DFT results

Compound; System; Theory; Remark; Result
fluorinated rutile SnO2(110), with 4.7 terminal F and 4.7 bridging F per nm²; "band of the skeletal bend at Sn bonded to two F and four O (mixed with the symmetric Sn-F stretch of F bonded to two Sn; 2 modes per cell), 1.3 nm² cell"; DFT (PBEsol); "not checked against measurements; rough, from few k-points"; absolute IR intensity A per cell (E ∥ surface, both directions summed) 0.1 km/mol
otherwise H-terminated 4H-SiC(0001) with bilayer steps; reaction NH3(g) → NH2* + H* (dissociative adsorption) at two neighbouring atoms of a step's edge (bare C and bare C), 2.62 nm² cell; r²SCAN+rVV10; -; "zero-point vibrational contribution to the activation energy out of the adsorbed precursor state -0.14 eV; ΔZPE of the transition state relative to the separated reactants 0.06 eV; change in zero-point energy on adsorption, before reaction 0.20 eV; zero-point energy correction to the reaction energy from the separated reactants to the product 0.14 eV"
gas-phase reaction SiCl3(dmp) → SiCl3 + dmp; dmp: 3-dimethylaminopropyl; ωB97M(2)//PBE0-D3(BJ); not checked against measurements; bond strength as the dissociation enthalpy at T = 298 K 396.1 kJ/mol
wurtzite Al0.75Sc0.25N with Ga on 16.7% of the cation sites; (0001) film at +3% biaxial strain, one quasi-random Al28Sc12Ga8N48 cell; DFT (PBEsol); not checked against measurements; longitudinal sound velocity v33^D 8.03 km/s
atomic O adsorbed on GaAs(100)-(2×2), ending in As-S pairs; coverage 0.78 per nm²; RPBE-D3//r²SCAN+rVV10; "not checked against measurements; a bond of the surface opens"; "ΔE_ads (negative means binding) -4.72 eV; adsorption energy relative to ½ O2 -1.82 eV"
the reaction Ti(CH3)Cl3* + H* → Ti(CH3)Cl2* + HCl* on Si-terminated C54-TiSi2(111); -; harmonic transition-state theory on rev-vdW-DF2; this method missed its lab check on barriers; "log10 of the forward rate constant in s⁻¹ at 200 °C, per site at unit coverages -2.5; log10 of the forward rate constant in s⁻¹ at 300 °C, per site at unit coverages 0.4; log10 of the forward rate constant in s⁻¹ at 400 °C, per site at unit coverages 2.4"
AlCl3 on an AlN(0001) slab with 75% as many F as top Al atoms; coverage 1.00 per nm², intact; rev-vdW-DF2//r²SCAN+rVV10; "not checked against measurements; partly dissociated, with a bond stretched by over 18%; the slab has an unscreened polarization field; counts from the monomer, though the vapour can be largely dimers; at best metastable, as a reacted form is lower in r2SCAN+rVV10; a bond of the surface opens"; ΔE_ads (negative means binding) -3.20 eV
CH3N(CH3)CH2C(CH3)O(a) → CH3CCH2N(CH3)CH3(a) + O(a) on NiAl(110)-Al/Ni; -; harmonic transition-state theory on RPBE//rev-vdW-DF2; -; "log10 of the reverse reaction rate per site in s⁻¹ at unit coverages and 300 °C 6.9; log10 of the fraction of gas-phase collisions with the surface that lead to reaction at 300 °C -13.6"